Computed values

Task: estimate the r²SCAN result for AsB2N (C2/m).
Answer: electronic density of states near the Fermi level (within about 0.2 eV) 0.130 states/eV per atom

Task: estimate the PBE+D3(BJ) result for ReSSe (P-3m1).
Answer: electronic density of states near the Fermi level (within about 0.2 eV) 0.640 states/eV per atom

Task: estimate the GGA-PBE result for the (11-20) surface of TaNbP2 (P-6m2) (9.9 Å film).
Answer: electronic density of states near the Fermi level (within about 0.2 eV) 0.494 states/eV per atom

Q: What does GGA-PBE give for the (10-10) surface plane of epsilon-tantalum mononitride (P-62m) (7.4-Å-thick slab)?
A: The electronic density of states near the Fermi level (within about 0.2 eV) is 0.372 states/eV per atom.

Task: estimate the WC result for the (10-10) surface plane of HfSi (hafnium monosilicide) (P6_3/mmc) (15.9-Å-thick slab).
Answer: electronic density of states near the Fermi level (within about 0.2 eV) 0.272 states/eV per atom

Task: estimate the r²SCAN+rVV10 result for the (10-10) surface plane of InNiTh (P-62m) (18.8-Å-thick slab).
Answer: electronic density of states near the Fermi level (within about 0.2 eV) 0.616 states/eV per atom

Task: estimate the GGA-PBEsol result for the (110) surface of Heusler Co2MnSi (Fm-3m) (7.9 Å film).
Answer: electronic density of states near the Fermi level (within about 0.2 eV) 0.695 states/eV per atom, spin polarization around the Fermi energy 15.49 % and largest local magnetic moment (spin contribution) 3.356 Bohr magnetons

Q: What does GGA-PBE give for the (001) surface plane of PdSe2 (palladium diselenide) (Pa-3) (9.3-Å-thick slab) (remark: doubtful)?
A: The electronic density of states near the Fermi level (within about 0.2 eV) is 0.461 states/eV per atom.

Q: What does GGA-PBEsol give for the (11-20) surface plane of C4MoSi3 (P3m1) (7.7-Å-thick slab)?
A: The electronic density of states near the Fermi level (within about 0.2 eV) is 0.306 states/eV per atom.

Task: estimate the AM05 result for the (0001) surface plane of ScZn3 (P6_3/mmc) (4.4-Å-thick slab) (remark: doubtful).
Answer: electronic density of states near the Fermi level (within about 0.2 eV) 1.123 states/eV per atom

Q: What does r²SCAN give for the (100) surface of MnP-type NiSi (Pnma) (7.8 Å film) (remark: doubtful)?
A: The electronic density of states near the Fermi level (within about 0.2 eV) is 0.495 states/eV per atom.

Q: What does GGA-PBEsol give for CGeSi4 (Imm2) (remark: doubtful)?
A: The electronic density of states near the Fermi level (within about 0.2 eV) is 0.079 states/eV per atom.

Q: What does GGA-PBEsol give for the (100) surface plane of Al2NbNi (I-4m2) (7.6-Å-thick slab)?
A: The electronic density of states near the Fermi level (within about 0.2 eV) is 0.908 states/eV per atom.

Q: What does r²SCAN give for the (11-20) surface of MoN (P63/mmc) (4.2 Å film) (remark: doubtful)?
A: The electronic density of states near the Fermi level (within about 0.2 eV) is 0.408 states/eV per atom.

Task: estimate the GGA-PBEsol result for a (111) film of NiAs2 (about 10 Å thick, with P for the outermost As).
Answer: electronic density of states near the Fermi level (within about 0.2 eV) 0.379 states/eV per atom

Q: What does r²SCAN give for a (110) film of Hf2PtCu (about 9 Å thick, with Mn for the outermost Cu)?
A: The electronic density of states near the Fermi level (within about 0.2 eV) is 0.709 states/eV per atom.